Computed values

Q: What does SevenNet-0 (machine-learned potential) give for Ti4Co3 in P63/m?
A: The K_0 is 125 GPa.

Task: estimate the PBEsol result for the (11-20) surface plane of HfNbCSn in #186 (8.1-Å-thick slab).
Answer: surface energy 2.15 J m⁻²

Q: What does LDA give for a strontium-on-yttrium substitution (Sr_Y) in Y2CaO4 in #63 (1 in every 8 substituted)?
A: The calculated largest spacing between adjacent energy levels near the Fermi level is 2.933 eV and the calculated energy separation between the highest filled and lowest empty states is 0.056 eV.

Q: What does PBEsol give for the (010) surface plane of RuTaSi in #11 (7.4-Å-thick slab)?
A: The calculated energy band gap is 0.00 eV.
In the lab, bulk RuTaSi (oI36, Ima2) shows a band gap of 0 eV (a metal, no gap).

Q: What does r2SCAN give for a neutral platinum monovacancy (V_Pt) in Pd2PtSc in #123 (32-atom supercell, elemental reference states)?
A: The defect formation enthalpy ΔH_f is 2.20 eV.

Task: estimate the HSE06+BSE result for a two-dimensional crystal of BiSeI in #11 (layer number N = 1).
Answer: binding energy E_b of the lowest-energy direct exciton 0.737 eV and photon energy of the first optically allowed exciton resonance 2.073 eV

Q: What does PBEsol give for the (010) surface plane of GaZnAgSe3 in #8 (6.0-Å-thick slab)?
A: The surface energy is 0.35 J m⁻².

Q: What does HSE06 give for a silicon-on-carbon substitution (Si_C) in Nb8CN4 in #123 (1 in every 4 substituted)?
A: The DOS within ~0.4 eV of E_F is 0.504 states/eV per atom.

Task: estimate the WC result for a neutral As vacancy in Hf6GeAs2 in P31m (27-atom cell, from the pure elements) (remark: doubtful: it includes the strain energy of another functional's geometry).
Answer: defect formation enthalpy ΔH_f 4.24 eV

Task: estimate the r2SCAN result for the (110) surface plane of Cu4MnSc5 in #123 (9.0-Å-thick slab).
Answer: mean nearest-neighbour distance 2.659 Å, height difference between the highest and lowest nuclei in the film 7.045 Å and minimum nearest-neighbour distance 2.631 Å

Task: estimate the HSE06 result for Ti2N2O in #1.
Answer: calculated largest spacing between adjacent energy levels near the Fermi level 2.237 eV and calculated energy separation between the highest filled and lowest empty states 2.237 eV

Task: estimate the rVV10 result for a tantalum-on-niobium substitution (Ta_Nb) in NbHf2S3Te3 in #156 (1 in every 4 substituted).
Answer: ΔE_sub 0.17 eV

Q: What does r2SCAN give for a neutral tungsten monovacancy (V_W) (next to 8 W) in MoW4Nb in #156 (simulation box of 36 atoms)?
A: The mean outward relaxation of the nearest neighbours around the defect is -0.021 Å and the maximum host-atom displacement is 0.036 Å.

Task: estimate the r2SCAN+SOC result for an arsenic-on-bismuth substitution (As_Bi) in Bi2MgO6 in #136 (1 in every 8 substituted).
Answer: calculated energy separation between the highest filled and lowest empty states 0.094 eV

Q: What does r2SCAN give for InMoO4 in #14?
A: The DOS within ~0.4 eV of E_F is 0.248 states/eV per atom, the near-E_F spin polarization is 79.79 % and the largest on-site spin moment is 0.863 μB.

Q: What does r2SCAN give for TiMn2CoO6 in #146?
A: The largest on-site spin moment is 4.351 μB.